First-principles data

Calculations on Na2BaO2 (P-3m1) (ion: Na, by: vacancy, directions: 1) with r²SCAN (on a learned potential's structures, which DFT didn't relax again where its forces were small, with any size correction from that potential's own relaxations) yield a Na migration energy Em (vacancy mechanism) of 0.18 eV.